r2SCAN gives SmMg3Bi in P4/nmm a formation energy of -0.4 eV atom⁻¹.
r2SCAN predicts that TiVGeSi3 in P3112 has a net magnetization of 0.0 μB per atom.
r2SCAN predicts that Ca3NdO4 in R-3m has a transparency bandwidth above the lowest plasmon energy of 0.05 eV, a hyperbolic window width ΔE of 1.53 eV, a metric chroma (C*) of 59, a CIELAB L* of 58, an a* of -21 and a b* color value (+ yellow, − blue) of 55.
r2SCAN predicts that ZrTaSiBO₈ in I-4m2 has a modulus of rigidity of 127 GPa and a Young's modulus E of 327 GPa.
r2SCAN+U predicts that the (10-12) surface of PtHfTiO6 in P312 has a surface energy per unit area of 1.6 J/m2.
r2SCAN predicts that Hf6Co2O in C2/m has a net magnetization of 0.0 μB per atom.
r2SCAN predicts that Na₃Li₃Ge₂ in P6₃/mcm has a median-to-maximum ratio of the plasma frequencies along the three principal axes of 0.23, a solar absorption efficiency of a flat surface of 33 %, a luminous transmittance in daylight (10 nm film) of 37 %, a Q_LSP (−ε′/ε″) at 532 nm of 0.56, a R(532 nm) of 63 % and a polarization-dependent reflectance difference (532 nm) of 25 points.
r2SCAN predicts that NdZn₂Ga₂ in I4/mmm (remark: 4f moments left out) has a net magnetization of 0.0 μB per atom.
r2SCAN+U gives WMo₂O₆ in P321 a thermal-conductivity-weighted median phonon mean free path Λ_50 at 300 K (Boltzmann transport, r2SCAN with Hubbard U) of 182.1 nm and a four-phonon scattering fraction for heat-carrying modes at 300 K from the Boltzmann transport equation with r2SCAN+U of 2.2 %.
G0W0@r2SCAN gives rock-salt indium monoselenide a τ_e at 2 eV (G₀W₀) of 8.1 fs, a G₀W₀ IMFP for 2 eV electrons of 6.9 nm, a G₀W₀ IMFP for 5 eV electrons of 1.7 nm, a G0W0 hole lifetime at 2 eV of 9.0 fs and a hole λ_inel (2 eV, G₀W₀) of 6.4 nm.
r2SCAN gives Li₂Zr₃N₄ in R-3m a volume per atom of 11 Å³ per atom.
DD-r2SCANH with spin-orbit coupling gives ScSbO₄ in P2/c a calculated bandgap energy of 5.8 eV.
Meep, on r2SCAN+U with the gap of G0W0@r2SCAN gives Ti3V2O11 in C2/c (gap: G0W0, wavelength: 248, period: 100, width: 30, height: 150) a wire-grid polarizer extinction ratio at 248 nm of 47.8 dB and a WGP transmittance at 248 nm of 41 %.
r2SCAN+rVV10 gives a (01-18)-oriented PtSnS₄ surface in R-3m a surface energy per unit area of 0.8 J/m2.
r2SCAN predicts that SmRhS3 in Pnma has a modulus of rigidity of 49 GPa and a Young's modulus E of 126 GPa.
r2SCAN gives Li₂ZnGa in F-43m a modulus of rigidity of 41 GPa and a Young's modulus E of 97 GPa.
PBEsol gives the (211) surface of Ti3Cu in Pm-3n a surface energy per unit area of 2.2 J/m2.
r2SCAN gives Zr₂NbCd₃ in P4/mmm a density of 8.00 g cm⁻³, an E_hull (compound itself excluded from the hull) of 68 meV/atom, an atomisation energy per atom of 3.56 eV atom⁻¹ and a N(E_F) of 0.46 per eV per atom.
r2SCAN predicts that a (1 0 0)-oriented Zr₆TaSbO₁₇ surface in Ima2 has a surface energy per unit area of 2.5 J/m2.
r2SCAN+rVV10 predicts that a (0 1 1)-oriented Zn₆Ga₂Sb₄Te₅ surface in P2₁ (remark: may be polar) has a surface energy per unit area of 0.5 J/m2.
perturbation theory (r2SCAN) predicts that cinnabar mercury telluride in P3₁21 (temperature: 300, bands: hse06, carriers: holes, doping: 19) has an electronic dielectric constant supplied to AMSET of 14.6.
r2SCAN predicts that CuRhTe₂ in P-3m1 has a ρ_ph(300 K) along the best-conducting direction (r2SCAN) of 33.18 micro-ohm cm, a ρ_max/ρ_min over crystal directions in r2SCAN of 1.26, a ρ_ph(77 K) from Ziman's formula with r2SCAN of 6.84 micro-ohm cm, a r2SCAN phonon-limited TCR at 300 K of 0.349 % per K, a r2SCAN Drude scattering time τ at 300 K of 9.3 fs and an intraband plasma energy at the r2SCAN level of 3.84 eV.
Boltzmann equation in PET-MAD, on a structure that the potential relaxed and DFT didn't gives LuBiS3 in P21/m (temperature: 300) a relative coherence contribution to the lattice thermal conductivity at 300 K (BTE, machine-learned potential) of 6.50 %, a 4ph share of the total scattering rate of heat-carrying phonons at 300 K (phonon BTE with an ML potential) of 9.0 %, a Λ_50 at 300 K (phonon BTE, MLIP) of 22.9 nm, a κ_L along a at 300 K (MLIP, BTE) of 1.78 W/mK, a lattice thermal conductivity along the b axis at 300 K from the Boltzmann transport equation with a machine-learning potential of 3.40 W/mK and a κ_ph ∥ c (300 K, BTE, ML potential) of 1.47 W/mK.
HSE06 gives HgCd2ZnSb4 in I212121 a calculated bandgap energy of 1.3 eV.